Task: estimate the DFT (r2SCAN) result for Nb3C3Sb (P21/m, #11).
Answer: formation energy -0.51 eV/atom

Task: estimate the DFT (r2SCAN) result for the (101) surface of CaCoN (P42/mmc, #131).
Answer: VBM depth below vacuum 2.85 eV